Relaxed structures from a DFT study of N on O's site next to S on O's site in ZnO (P63mc)

They can include metastable forms, forms that only their symmetry keeps from distorting, and reference structures, such as a clean host or a free molecule. Many lattices were held, and may come from another functional. Learned potentials proposed many of the starting structures, and made any amorphous part.

A supercell with the defect (1 N, 68 O, 1 S and 70 Zn atoms, charge +2, net moment 1 μB), relaxed in HSE06:
140
Lattice="0 11.2078 -5.2115 8.0885 -8.4059 -5.2115 -8.0885 -8.4059 -5.2115" pbc="T T T"
O 0 -9.316 -13.672
O 0.015 -3.72 -13.657
Zn -3.255 -1.852 -13.051
Zn -0.012 -7.466 -13.007
Zn -1.61 -4.663 -13.045
Zn 1.57 -4.671 -12.959
Zn -0.049 -1.867 -12.977
Zn 3.193 -1.874 -13.031
O -0.183 -12.963 -11.062
O -1.638 -10.218 -11.055
O 1.589 -10.231 -11.064
O -3.19 -7.47 -11.107
O 0.023 -7.438 -11.053
O -1.589 -4.668 -11.069
O 3.235 -1.877 -11.068
O -3.22 -1.85 -11.068
O -4.822 0.939 -11.059
O -1.535 0.87 -11.067
O 3.25 -7.48 -11.037
O 1.626 -4.682 -11.014
O 0.018 -1.899 -11.022
O 1.655 0.926 -11.016
O 4.875 0.938 -11.036
Zn -3.187 -3.719 -10.506
Zn -0.015 -14.808 -10.402
Zn -1.769 -12.063 -10.411
Zn -0.036 -9.283 -10.421
Zn -1.609 -6.527 -10.434
Zn 1.641 -6.543 -10.39
Zn 0.015 -3.754 -10.386
Zn 3.236 -3.728 -10.4
Zn -4.836 -0.98 -10.437
Zn -1.584 -0.974 -10.402
Zn 1.628 -0.947 -10.414
Zn 4.834 -0.937 -10.424
Zn -3.125 1.718 -10.419
Zn 0.037 1.859 -10.42
Zn 3.258 1.869 -10.393
Zn 6.474 1.901 -10.427
Zn 1.297 -11.965 -10.288
Zn -6.471 1.493 -10.317
O -4.773 -6.601 -8.634
O -3.222 -9.358 -8.456
O -1.591 -6.539 -8.454
O -6.493 -3.715 -8.513
O -3.205 -3.715 -8.499
O -4.864 -0.92 -8.46
O 4.843 -0.935 -8.457
O -6.45 1.887 -8.458
O -3.231 1.87 -8.454
O 6.496 1.882 -8.463
O -1.631 4.662 -8.456
O -1.633 -12.137 -8.442
O 1.574 -12.12 -8.38
O 0.015 -9.335 -8.449
O 3.237 -9.344 -8.435
O 1.646 -6.544 -8.425
O 4.876 -6.542 -8.403
O 0.003 -3.739 -8.415
O 3.231 -3.724 -8.43
O 6.456 -3.709 -8.435
O -1.622 -0.936 -8.426
O 1.611 -0.941 -8.439
O -0.009 1.872 -8.448
O 3.239 1.879 -8.414
O 1.618 4.684 -8.437
O 4.865 4.681 -8.444
Zn -4.83 -4.7 -8.286
O -4.819 4.598 -8.307
Zn -4.846 -10.26 -7.85
Zn -3.202 -7.488 -7.875
Zn 4.879 0.932 -7.865
Zn -1.597 -10.273 -7.831
Zn 4.843 -10.257 -7.785
Zn 1.621 -10.24 -7.763
Zn 0.025 -7.469 -7.817
Zn 3.257 -7.475 -7.79
Zn -1.613 -4.68 -7.846
Zn 1.63 -4.675 -7.814
Zn 4.845 -4.661 -7.814
Zn -6.482 -1.862 -7.835
Zn -3.247 -1.861 -7.843
Zn 0.004 -1.87 -7.805
Zn 3.232 -1.86 -7.805
Zn 6.462 -1.845 -7.815
Zn -4.825 0.931 -7.781
Zn -1.601 0.927 -7.807
Zn 1.608 0.926 -7.846
Zn 0.009 3.734 -7.837
Zn 3.243 3.756 -7.831
Zn -1.623 6.516 -7.804
Zn 1.596 6.557 -7.843
Zn -3.142 3.683 -7.681
N -6.235 -6.614 -5.996
S -5.404 -5.17 -6.021
O -3.094 -7.617 -5.885
O -1.622 -4.706 -5.854
O -3.264 -1.881 -5.853
O 1.584 0.928 -5.865
O -0.024 3.746 -5.862
O 1.6 6.585 -5.861
O -0.009 9.345 -5.868
O 0.051 -7.488 -5.841
O 3.275 -7.483 -5.817
O 6.546 -7.442 -5.829
O 1.609 -4.686 -5.836
O 4.788 -4.67 -5.839
O -0.026 -1.873 -5.817
O 3.209 -1.849 -5.823
O -1.624 0.948 -5.834
O -3.228 3.718 -5.758
O 3.235 3.766 -5.826
O -1.641 6.53 -5.848
Zn 3.249 1.832 -5.393
Zn 1.576 4.705 -5.297
Zn -1.542 -6.572 -5.213
Zn 1.661 -6.548 -5.209
Zn 4.885 -6.528 -5.217
Zn 0.029 -3.746 -5.229
Zn 3.198 -3.72 -5.215
Zn -4.878 -0.931 -5.188
Zn -1.623 -0.897 -5.216
Zn 1.595 -0.922 -5.207
Zn 4.827 -0.905 -5.224
Zn -3.235 1.85 -5.154
Zn -0.003 1.889 -5.22
Zn -1.618 4.677 -5.179
Zn -0.049 7.447 -5.218
Zn -2.953 -3.593 -5.103
Zn -4.549 -7.075 -4.878
O -0.037 -3.729 -3.25
O -3.266 -3.748 -3.234
O 3.213 -3.718 -3.233
O -1.636 -0.929 -3.238
O 1.614 -0.888 -3.195
O 0.03 1.893 -3.231
Zn 1.69 0.989 -2.706
Zn -0.012 -1.858 -2.647
Zn -1.583 0.945 -2.599
Zn -0.025 3.77 -2.608
